DFT results

2H-AlN, P at an interstitial site (P$_\text{i}$), charge -1, no free-carrier scattering, 1e20 defects/cm³, averaged over directions
functional: r2SCAN + T-matrix and Boltzmann transport
remark: this method missed its lab check on dopants that give free carriers; the defect's scattering is probably a little low
lattice thermal conductivity at 200 K: 111 W/(m K)
lattice thermal conductivity at 400 K: 74.5 W/(m K)
lattice thermal conductivity at 600 K: 58.1 W/(m K)

cubic BAs (F-43m), interstitial O, neutral, 1e20 defects/cm³
functional: r2SCAN + T-matrix and Boltzmann transport
remark: this method missed its lab check; rough, as an atom is too loosely held to be harmonic
lattice thermal conductivity at 200 K: 283 W/(m K)
lattice thermal conductivity at 400 K: 179 W/(m K)
lattice thermal conductivity at 600 K: 140 W/(m K)

bixbyite In$_{2}$O$_{3}$, As-on-In substitution (As$_\text{In}$), S6-symmetric In site, charge +2, no free-carrier scattering, 1e20 defects/cm³
functional: HSE06 (partly with r2SCAN force constants) + T-matrix and Boltzmann transport
remark: the same calculation in r2SCAN missed its lab check on dopants that give free carriers; the defect's scattering is probably a little low
lattice thermal conductivity at 200 K: 19.3 W/(m K)
lattice thermal conductivity at 400 K: 8.73 W/(m K)
lattice thermal conductivity at 600 K: 5.95 W/(m K)

MgO (Fm-3m), Ge on Mg's site, charge +2, no free-carrier scattering, 1e20 defects/cm³
functional: r2SCAN + T-matrix and Boltzmann transport
remark: this method missed its lab check on dopants that give free carriers; the defect's scattering is probably a little low
lattice thermal conductivity at 200 K: 62.5 W/(m K)
lattice thermal conductivity at 400 K: 32.2 W/(m K)
lattice thermal conductivity at 600 K: 21.2 W/(m K)

cubic InP (#216), Sb-on-P substitution (Sb$_\text{P}$), neutral, 1e20 defects/cm³
functional: PBEsol (partly with r2SCAN force constants) + T-matrix and Boltzmann transport
remark: the same calculation in r2SCAN missed its lab check
lattice thermal conductivity at 200 K: 33.8 W/(m K)
lattice thermal conductivity at 400 K: 17.9 W/(m K)
lattice thermal conductivity at 600 K: 11.8 W/(m K)

diamond cubic Si (Fd-3m), interstitial Zn, neutral, 1e20 defects/cm³
functional: HSE06 (partly with r2SCAN force constants) + T-matrix and Boltzmann transport
remark: the same calculation in r2SCAN missed its lab check; from a small supercell, whose images affect the defect strongly
lattice thermal conductivity at 200 K: 116 W/(m K)
lattice thermal conductivity at 400 K: 62.8 W/(m K)
lattice thermal conductivity at 600 K: 44.4 W/(m K)

zinc-blende GeSi, ordered model
functional: PBEsol (partly with r2SCAN force constants) + Boltzmann transport (3- and 4-phonon and isotope scattering)
remark: not checked against measurements; the real, disordered material conducts heat much less well
lattice thermal conductivity at 200 K: 170 W/(m K)
lattice thermal conductivity at 300 K: 109 W/(m K)
lattice thermal conductivity at 400 K: 78.5 W/(m K)
lattice thermal conductivity at 600 K: 48.7 W/(m K)

c-BN, Si-on-B substitution (Si$_\text{B}$), charge +1, no free-carrier scattering, 1e20 defects/cm³
functional: r2SCAN + T-matrix and Boltzmann transport
remark: this method missed its lab check on dopants that give free carriers; the defect's scattering is probably a little low
lattice thermal conductivity at 200 K: 1000 W/(m K)
lattice thermal conductivity at 400 K: 390 W/(m K)
lattice thermal conductivity at 600 K: 300 W/(m K)

zinc-blende AlP (F-43m), vacancy on P's site, charge +1, no free-carrier scattering, 1e20 defects/cm³
functional: HSE06 (partly with r2SCAN force constants) + T-matrix and Boltzmann transport
remark: the same calculation in r2SCAN missed its lab check on dopants that give free carriers; the defect's scattering is probably a little low; a lower structure may have been missed; this charge state may not be the stable one; rough, as an atom is too loosely held to be harmonic
lattice thermal conductivity at 200 K: 44.0 W/(m K)
lattice thermal conductivity at 400 K: 28.2 W/(m K)
lattice thermal conductivity at 600 K: 21.2 W/(m K)

zinc-blende AlAs (F-43m), interstitial Fe, neutral, 2 unpaired electrons, 1e20 defects/cm³
functional: PBEsol (partly with r2SCAN force constants) + T-matrix and Boltzmann transport
remark: the same calculation in r2SCAN missed its lab check; leaves out scattering by the defect's spin or reorientation
lattice thermal conductivity at 200 K: 54.2 W/(m K)
lattice thermal conductivity at 400 K: 30.0 W/(m K)
lattice thermal conductivity at 600 K: 20.5 W/(m K)

zinc-blende SiC, Al-on-Si substitution (Al$_\text{Si}$), charge -1, no free-carrier scattering, 1e20 defects/cm³
functional: r2SCAN + T-matrix and Boltzmann transport
remark: this method missed its lab check on dopants that give free carriers; the defect's scattering is probably a little low
lattice thermal conductivity at 200 K: 787 W/(m K)
lattice thermal conductivity at 400 K: 306 W/(m K)
lattice thermal conductivity at 600 K: 191 W/(m K)

diamond (C), substitutional Au atom (Au$_\text{C}$), charge -1, 2 unpaired electrons, no free-carrier scattering, 1e20 defects/cm³
functional: PBEsol (partly with r2SCAN force constants) + T-matrix and Boltzmann transport
remark: the same calculation in r2SCAN missed its lab check on dopants that give free carriers; leaves out scattering by the defect's spin or reorientation; rough, as its spin state depends on the k-points
lattice thermal conductivity at 200 K: 233 W/(m K)
lattice thermal conductivity at 400 K: 308 W/(m K)
lattice thermal conductivity at 600 K: 311 W/(m K)

zinc-blende GaAs (#216), C-on-As substitution (C$_\text{As}$), charge -1, no free-carrier scattering, 1e20 defects/cm³
functional: r2SCAN + T-matrix and Boltzmann transport
remark: this method missed its lab check on dopants that give free carriers; the defect's scattering is probably a little low
lattice thermal conductivity at 200 K: 44.4 W/(m K)
lattice thermal conductivity at 400 K: 23.2 W/(m K)
lattice thermal conductivity at 600 K: 15.6 W/(m K)

monoclinic Ga$_{2}$O$_{3}$, W-on-Ga substitution (W$_\text{Ga}$), octahedral Ga site, charge +3, no free-carrier scattering, 1e20 defects/cm³, averaged over directions
functional: HSE06 (partly with r2SCAN force constants) + T-matrix and Boltzmann transport
remark: the same calculation in r2SCAN missed its lab check on dopants that give free carriers; the defect's scattering is probably a little low; the change in the bonds probably reaches beyond the atoms calculated
lattice thermal conductivity at 200 K: 13.0 W/(m K)
lattice thermal conductivity at 400 K: 7.70 W/(m K)
lattice thermal conductivity at 600 K: 5.66 W/(m K)

alpha-Al2O3 (R-3c), F on O's site, charge +1, no free-carrier scattering, 1e20 defects/cm³, averaged over directions
functional: r2SCAN + T-matrix and Boltzmann transport
remark: this method missed its lab check on dopants that give free carriers; the defect's scattering is probably a little low
lattice thermal conductivity at 200 K: 68.9 W/(m K)
lattice thermal conductivity at 400 K: 25.7 W/(m K)
lattice thermal conductivity at 600 K: 16.5 W/(m K)

ZnInGaO$_{4}$ (#160), Zr-on-Zn substitution (Zr$_\text{Zn}$), ordered model, charge +2, no free-carrier scattering, 1e20 defects/cm³, averaged over directions
functional: HSE06 (partly with r2SCAN force constants) + T-matrix and Boltzmann transport
remark: the same calculation in r2SCAN missed its lab check on dopants that give free carriers; the defect's scattering is probably a little low; the real, disordered material conducts heat much less well
lattice thermal conductivity at 200 K: 36.8 W/(m K)
lattice thermal conductivity at 400 K: 16.2 W/(m K)
lattice thermal conductivity at 600 K: 10.4 W/(m K)